DFT results

With PBEsol, with HSE06's band energies, we obtain for AlCdInTe$_4$ in I$\bar{4}$ an acoustic phonons' share of the electrons' resistance, to the nearest 5% of 5 %, a momentum relaxation time of electrons of 28 fs, an electron mobility from full matrix elements, along the best axis of 140 cm²/(V s), a size of the Seebeck coefficient with 10¹⁸ electrons per cm³, by that model of 390 μV/K, an electrons' density-of-states mass on HSE06's bands of 0.64 mₑ and an electron mobility in the basal plane, where the crystal is tetragonal, trigonal or hexagonal of 130 cm²/(V s).

With PBEsol, with HSE06's band energies, we obtain for Cd$_2$KPrS$_4$ in P$\bar{3}$m1 (carriers: electrons) an acoustic phonons' share of the electrons' resistance, to the nearest 5% of 0.00 % and an electrons' density-of-states mass on HSE06's bands of 0.24 mₑ.

Calculations on CaBiSbO6 in P312 (carriers: electrons) with PBEsol, with HSE06's band energies yield an acoustic phonons' share of the electrons' resistance, to the nearest 5% of 0.00 % and an electrons' density-of-states mass on HSE06's bands of 0.45 mₑ.

Calculations on Be$_2$CuGaS$_4$ in I$\bar{4}$ (carriers: electrons) with PBEsol, with HSE06's band energies yield an acoustic phonons' share of the electrons' resistance, to the nearest 5% of 0.00 % and an electrons' density-of-states mass on HSE06's bands of 0.61 mₑ.

Calculations on AlSiCN in P3m1 (carriers: electrons) with PBEsol, with HSE06's band energies yield an acoustic phonons' share of the electrons' resistance, to the nearest 5% of 40 % and an electrons' density-of-states mass on HSE06's bands of 0.76 mₑ.